DFT results

Formula	Symmetry	Theory	Result
Al₃ZnSc₂	Fmmm, orthorhombic	r2SCAN	formation energy from the elements -0.5 eV per atom
Ta₃B₂S	P6₃/mmc, hexagonal	r2SCAN	Re(ε) at 633 nm 2.1; imaginary part of the dielectric function at 633 nm 19
PbPt₂Yb₂	P4/mbm, tetragonal	r2SCAN	bare Drude plasma energy 3.23 eV; lowest bare plasma energy over all polarisations 3.09 eV; lowest plasmon energy 13.68 eV; plasmonic FOM (−Re ε/Im ε) at 633 nm 0.22; αs (opaque sample) 37 %; visible light transmission (VLT) through a 10 nm film 26 %
Sr2Rh3PtBi4	P-4m2	r²SCAN+rVV10	formation energy from the elements -0.5 eV per atom
BiAg₅S₄	Immm, orthorhombic	r2SCAN	average net Bader charge per Ag atom 0.41 e; average net Bader charge per Bi atom 1.38 e; average net Bader charge per S atom -0.85 e
TaHfB₄	P6/mmm, hexagonal	r2SCAN	imaginary part of the interband dielectric function at 0.5 eV 25; imaginary part of the interband dielectric function at 0.75 eV 26; imaginary part of the interband dielectric function at 1 eV 34; imaginary part of the interband dielectric function at 1.25 eV 22; imaginary part of the interband dielectric function at 1.5 eV 18; imaginary part of the interband dielectric function at 2 eV 15
SnBi₂Ag₃Se₆	C2/m, monoclinic	r2SCAN	formation energy from the elements -0.3 eV per atom
AgCu₂Mg₃Y₃	P6̄2m, hexagonal	r2SCAN	G 21.1 GPa; elastic modulus (E) 57.0 GPa; lateral contraction ratio ν 0.35; volumetric mass density 4.80 g/cc; bulk modulus (K) 62.5 GPa; elastic anisotropy (universal index) 1.5
Ti6MnP2	P-62m	r2SCAN	Ti 3d electron count per atom (filled states) 3.0; centroid of the occupied Ti 3d PDOS (EF = 0) -1.62 eV; Mn 3d electron count per atom (filled states) 5.9; centroid of the occupied Mn 3d PDOS (EF = 0) -2.16 eV; P 3p electron count per atom (filled states) 3.9; centroid of the occupied P 3p PDOS (EF = 0) -4.16 eV
La3Zn4Ga4	Immm	r2SCAN	reflectance at 450 nm 49 %; reflectance at 550 nm 51 %; reflectance at 633 nm 50 %; reflectance at 650 nm 50 %
Zr₄Sb₃	I4̄3d, cubic	r2SCAN	perceptual lightness L* 72; CIELAB red-green coordinate a* 5; b* coordinate in CIELAB colour space 5; CIELAB chroma 7
CaThB₂O₆	R3̄, rhombohedral	r2SCAN	minimum B–O interatomic distance 1.38 Å; minimum Th–O interatomic distance 2.34 Å; minimum Ca–O interatomic distance 2.37 Å
CoGeSe	P2₁, monoclinic	r2SCAN	volume 16 Å³ per atom
Mo₅Nb	Cmmm, orthorhombic	r2SCAN	reflectance at 450 nm 60 %; reflectance at 550 nm 59 %; reflectance at 633 nm 61 %; reflectance at 650 nm 61 %
Mg8Ir2Bi	Cm	r2SCAN	average Bader volume of Mg 7.3 Å3; average Bader volume of Ir 54.6 Å3; average Bader volume of Bi 50.3 Å3
C₁₁H₁₀Cl₂N₂NiO	P1̄, triclinic	r²SCAN+rVV10	electron DOS mass mde 7.0 m_0; effective density of states in the conduction band at 300 K 4.6e+20 cm⁻³; gap to the next-higher conduction band in the same spin channel 0.12 eV; ΔE from CBM to opposite-spin CBM 0.53 eV; hole effective mass mp* 3.7 m_0; mdh* 2.4 m_0